| Crystal | Space group | Method | Result |
|---|---|---|---|
| La1 N3 Ta1 | C2/m | DFT (r2SCAN) | average Bader volume per La atom 20.6 Å³; average Bader volume per Ta atom 12.2 Å³; average Bader volume per N atom 15.8 Å³ |
| Ag2 Cs2 S4 Ti1 | P4₂/mcm | r2SCAN+rVV10 | average Bader volume per Cs atom 35.5 Å³; average Bader volume per Ag atom 21.8 Å³; average Bader volume per Ti atom 9.8 Å³; average Bader volume per S atom 30.2 Å³ |
| Co4 La1 Sn12 | Im3̄ | DFT (r2SCAN) | average Bader volume per La atom 23.9 Å³; average Bader volume per Co atom 15.3 Å³; average Bader volume per Sn atom 25.3 Å³ |
| Au4 Ni1 Zn2 | I4/mmm | DFT (r2SCAN) | average Bader volume per Ni atom 11.4 Å³; average Bader volume per Au atom 20.0 Å³; average Bader volume per Zn atom 11.7 Å³ |
| La2 Pd5 Si3 | Cmc2₁ | DFT (r2SCAN) | average Bader volume per La atom 21.8 Å³; average Bader volume per Pd atom 20.4 Å³; average Bader volume per Si atom 15.1 Å³ |
| Br8 Ce1 In1 Sn2 | P2/m | r2SCAN+U | average Bader volume per Ce atom 21.4 Å³; average Bader volume per In atom 30.9 Å³; average Bader volume per Sn atom 24.8 Å³; average Bader volume per Br atom 41.9 Å³ |
| As4 Ca2 Cu3 | Ibam | DFT (r2SCAN) | average Bader volume per Ca atom 13.6 Å³; average Bader volume per Cu atom 14.3 Å³; average Bader volume per As atom 24.7 Å³ |
| Ca₃(AsO₄)₂ (tricalcium arsenate) | R3̄m | DFT (r2SCAN) | average Bader volume per Ca atom 12.0 Å³; average Bader volume per As atom 7.2 Å³; average Bader volume per O atom 14.1 Å³ |